| Compound | Symmetry | Theory | Remark | Energy of mixing from CdIn2GeSbAs3 and CdAl2GeSbAs3 in the Cm structure [meV/atom] |
|---|---|---|---|---|
| CdAlInGeSbAs3 | P1 | WC | doubtful: it includes the strain energy of another functional's geometry | -0.969 |